First-principles data

Compound; Space group; Functional; Remark; Result
RbLaIn2I6; R3; PBEsol; -; bulk modulus 11 GPa
CsSrBiBr6; P312; HSE06; -; energy of formation -1.65 eV per atom
WPd4; I4/m; r²SCAN; without LO-TO splitting; top optical phonon 222 cm⁻¹
Sr2Hf3O8; C2/m; PBEsol; -; "mean electronic relative permittivity 3.829; long-wavelength refractive index (mean over directions) 1.957"